Calculated properties

The point defect Si_{As} in LaAuAs (P63/mmc, No. 194) (1 in every 8 substituted) was studied in PBEsol, where its N(E) within ~0.4 eV of EF equals 0.651 states/eV per atom. Ba2Ag2Al2Ga3Sn (C2) was studied in r²SCAN, where its N(E) within ~0.4 eV of EF equals 0.366 states/eV per atom and its mixing energy relative to BaAgAlGa2 and BaAgAlSn2 in the Imm2 structure equals -14.80 meV/atom. PbCdSn2TeSe3 (Pmmm, No. 47) was studied in HSE06, where its N(E) within ~0.4 eV of EF equals 0.052 states/eV per atom. The point defect La_{Ba} (4-fold site) in Ba4Mg3 (I4/mmm, No. 139) (1 in every 20 substituted) was studied in r²SCAN, where its N(E) within ~0.4 eV of EF equals 0.990 states/eV per atom. CaZn2Al2 (I4/mmm, No. 139) was studied in SG4, where its N(E) within ~0.4 eV of EF equals 0.339 states/eV per atom. The point defect Ir_{W} in WAs2 (tungsten diarsenide) (C2/m, No. 12) (1 in every 12 substituted) was studied in PBEsol, where its N(E) within ~0.4 eV of EF equals 0.382 states/eV per atom. The point defect Cr_{Au} in Au3Cu (Pm-3m, No. 221) (with 16.7% chromium) was studied in mBEEF, where its N(E) within ~0.4 eV of EF equals 0.303 states/eV per atom, its DOS spin polarization near EF equals -4.28 %, its total magnetization of the cell equals 4.561 μB and its highest spin moment of any atom equals 3.968 μB. Within r²SCAN, the neutral point defect Vac_{Sc} (next to 4 Cu and 4 Zn) in Sc3Cu2Zn (P-3m1, No. 164) (36-atom host supercell) is found to have a N(E) within ~0.4 eV of EF of 0.778 states/eV per atom. The point defect I_{Se} (4-fold site) in CuSe (cupric selenide) (Cmcm, No. 63) (1 in every 18 substituted) was studied in MS-PBEl, where its N(E) within ~0.4 eV of EF equals 0.380 states/eV per atom. The neutral point defect Vac_{Ba} (20-fold site) in Ba3Rh7B2 (C2/m, No. 12) (36-atom host supercell) was studied in HSE06, where its N(E) within ~0.4 eV of EF equals 0.494 states/eV per atom. The neutral point defect Y_{i} in YMo2Si2C (P4/mmm, No. 123) (48-atom host supercell) was studied in HSE12s, where its N(E) within ~0.4 eV of EF equals 0.392 states/eV per atom. Within HISS, the point defect Cr_{Mn} in MnFe4B2P (Fmmm, No. 69) (1 in every 4 substituted) is found to have a N(E) within ~0.4 eV of EF of 0.246 states/eV per atom, a DOS spin polarization near EF of -17.13 %, a total magnetization of the cell of 48.74 μB and a highest spin moment of any atom of 3.261 μB. Ta3Nb2Ge (Cmmm, No. 65) was studied in r²SCAN, where its N(E) within ~0.4 eV of EF equals 0.713 states/eV per atom and its mixing energy relative to Nb5Ge and Ta5Ge in the Cmmm structure equals 3.374 meV/atom. Within r2SCAN+D3(BJ)-ATM, MoAl5 (C2/c, No. 15) is found to have a N(E) within ~0.4 eV of EF of 0.244 states/eV per atom. Within HSE06, the neutral point defect Vac_{S} (site 1 of 3) in a sheet of Nb2RhS6 (45-atom host supercell) is found to have a N(E) within ~0.4 eV of EF of 0.150 states/eV per atom. The point defect Au_{Ni} in RuPt2NiAl4 (I4/mmm, No. 139) (1 in every 4 substituted) was studied in HSEsol, where its N(E) within ~0.4 eV of EF equals 0.241 states/eV per atom.